Q: What does DFT-r2SCAN give for B2CsGa2O7Rb (C2221, No. 20)?
A: The volume is 18.5 Å³/atom.

Q: What does r²SCAN, quasi-harmonic to first order give for Al2W3N6 (aluminum tungsten nitride) (P63/mcm, No. 193)?
A: The thermal expansion along c at 300 K by r2SCAN is 5.1 10⁻⁶/K.